DFT results

* Fe2GeS4 (I-42m): r²SCAN maximum atomic magnetic moment μ$_{max}$ 3.28 μ_B, magnetisation μ$_{0M}$ 0.00 T, ferromagnetic stabilization energy relative to the lowest competing magnetic order -97.7 meV per magnetic atom; vs observed: Fe2GeS4 (phase not stated): ordered moment 3.98 μB (for Fe, 4.2 K, Fe I site)
* Gd2O2(CO3) (Cmcm): r²SCAN maximum atomic magnetic moment μ$_{max}$ 6.87 μ_B, magnetisation μ$_{0M}$ 0.00 T, ferromagnetic stabilization energy relative to the lowest competing magnetic order -3 meV per magnetic atom